DFT results

GGA-PBE predicts that Mg3ZnO4 (P2/m) has a Voigt–Reuss–Hill shear modulus of 99.41 GPa, a Young's modulus (Voigt–Reuss–Hill average) of 245.1 GPa, a Hill-averaged Poisson ratio of 0.233, a polycrystalline longitudinal sound velocity of 8.146 km/s and a transverse elastic wave velocity in the polycrystal of 4.807 km/s.
PET-OMat-S (machine-learned potential) gives ScGaAl₂N₄ (Pm) a Voigt–Reuss–Hill shear modulus of 82.53 GPa, a Young's modulus (Voigt–Reuss–Hill average) of 212.7 GPa, a Hill-averaged Poisson ratio of 0.289, a polycrystalline longitudinal sound velocity of 8.412 km/s, a transverse elastic wave velocity in the polycrystal of 4.586 km/s and an elastic Debye temperature θ_D of 667.3 K.
EAM (force field) gives TiTaMo₄ (Amm2) a Voigt–Reuss–Hill shear modulus of 97.24 GPa and a Young's modulus (Voigt–Reuss–Hill average) of 253.9 GPa.
DFT-LDA gives CdZnS₂ (P3m1) (on the lattice of CdZnSe2) a Voigt–Reuss–Hill shear modulus of 24.52 GPa, a Young's modulus (Voigt–Reuss–Hill average) of 60.26 GPa, a C11 of 68.22 GPa, a C12 of 22.32 GPa and a C13 of 16.27 GPa.
MACE-MPA-0 (machine-learned potential) gives HfIn₃N₄ (Pm3̄m) a Voigt–Reuss–Hill shear modulus of 69.82 GPa, a Young's modulus (Voigt–Reuss–Hill average) of 182.9 GPa, a C11 of 235.9 GPa, a C12 of 122.5 GPa and a C44 of 80.22 GPa.
PET-MAD-S 1.6 (machine-learned potential) predicts that CsRbCl₂ (R3̄m) has a Voigt–Reuss–Hill shear modulus of 8.00 GPa, a Young's modulus (Voigt–Reuss–Hill average) of 20.44 GPa, a C11 of 25.15 GPa, a C12 of 8.12 GPa, a C13 of 12.23 GPa and a C33 of 22.28 GPa.
CHGNet 0.3.0 (machine-learned potential) predicts that rocksalt LaTe (Fm3̄m) has a Voigt–Reuss–Hill shear modulus of 9.02 GPa, a Young's modulus (Voigt–Reuss–Hill average) of 25.62 GPa, a C11 of 97.56 GPa, a C12 of 30.94 GPa, a C44 of 2.15 GPa and a Hill-averaged Poisson ratio of 0.420.
MACE-MPA-0 (machine-learned potential) predicts that Fe5CoNi2B8 (Pm) has a Voigt–Reuss–Hill shear modulus of 128.7 GPa, a Young's modulus (Voigt–Reuss–Hill average) of 329.1 GPa, a Hill-averaged Poisson ratio of 0.279, a polycrystalline longitudinal sound velocity of 7.634 km/s, a transverse elastic wave velocity in the polycrystal of 4.229 km/s and an elastic Debye temperature θ_D of 706.7 K.
GGA-PBEsol predicts that NaCl (P6₃/mmc) has a Voigt–Reuss–Hill shear modulus of 5.79 GPa and a Young's modulus (Voigt–Reuss–Hill average) of 15.86 GPa. Experimentally, NaCl (phase not stated) has a shear modulus of 14.7 GPa (298 K, Hill average of single-crystal elastic constants, ultrasonic). Experimentally, NaCl (rock salt, Fm-3m) has a Young's modulus of 40 GPa.
GGA-PBE gives FeSi-type RuSi (P213) a Voigt–Reuss–Hill shear modulus of 100.6 GPa, a Young's modulus (Voigt–Reuss–Hill average) of 259.8 GPa, a C11 of 293.6 GPa, a C12 of 164.5 GPa and a C44 of 135.4 GPa.
EAM (force field) gives B2 PtZr a Voigt–Reuss–Hill shear modulus of 26.43 GPa, a Young's modulus (Voigt–Reuss–Hill average) of 74.92 GPa, a C11 of 159.5 GPa, a C12 of 147.2 GPa, a C44 of 61.69 GPa and a Hill-averaged Poisson ratio of 0.417.
PET-OMat-S (machine-learned potential) gives CdPbSTe (R3m) a Voigt–Reuss–Hill shear modulus of 15.27 GPa, a Young's modulus (Voigt–Reuss–Hill average) of 41.37 GPa, a C11 of 72.95 GPa, a C12 of 39.85 GPa, a C13 of 35.67 GPa and a C33 of 60.21 GPa.